compound, space group, system, functional, result
barium gallium antimonide Ba₃Ga₂Sb₄, "C2/m, no. 12", "(100) slab, terminated by Sb over Ga", r2SCAN+rVV10, displacement of surface antimony atoms away from the middle of the slab 0.11 Å
gadolinium niobium oxide Gd₃NbO₇, "C222₁, no. 20", "(011) slab, terminated by O over O and O", r²SCAN, E − E_VBM of occupied surface states 0.12 eV; isotropic surface stress f (tensile positive) 2.6 N/m